* Ni2AlCu3 (P3m1, #156): PET-OMat-S (machine-learned potential) bulk modulus 145 GPa
* Ga2InRu6Nb3 (Immm, #71): WC density of states N(E) averaged over approximately E_F ± 0.4 eV 0.174 states/eV per atom
* ordered Ta0.75Nb0.25N (Pmm2, #25): AM05 density of states N(E) averaged over approximately E_F ± 0.2 eV 0.050 states/eV per atom
* Ba2MgInZn2Ga4 (C222), -1.5% biaxial strain in the (001) plane: PBEsol+D3(BJ) theoretical VBM–CBM gap 0.00 eV
* Ag2BaP4 (Fddd, #70): r2SCAN+rVV10 volume 22.5 Å³ per atom
* Al3Mn5 (Im-3m, #229): HSE06 theoretical VBM–CBM gap 0.00 eV
* ZnMgGe (F-43m, #216): r²SCAN (remark: doubtful: two programs disagree under PBEsol) electron-phonon resistivity at 300 K 20.3 μΩ·cm
* Pb4Se3Te (C2/m): PBEsol volume 29.6 Å³ per atom